Simulation summary

Formula; Case; Theory; Remark; lg of the substrate-to-substrate uptake rate ratio, Cu(111) divided by SiO₂, T = 150 °C; lg of the substrate-to-substrate uptake rate ratio, Cu(111) divided by SiO₂, T = 250 °C; lg of the substrate-to-substrate uptake rate ratio, Cu(111) divided by SiO₂, T = 350 °C
bare Cu(111) vs. a-SiO₂ (4.1 OH/nm²); "initial uptake of (cyclopentadienyl)tris(dimethylamido)hafnium after the inhibitor pyridine (100 Pa; a layer with a one-molecule gap in each cell wherever it stays), precursor supplied at 10 Pa"; transition-state theory on r2SCAN+rVV10 (no better than guessing on published processes); "this method missed its lab check on sticking probabilities; first steps on ideal surfaces, not a film's selectivity; one patch of a glass that a learned potential made; the slab has a lower form; this approach missed its lab check on selectivity; uptake on Cu(111) is rough"; -13.5; -12.1; -0.8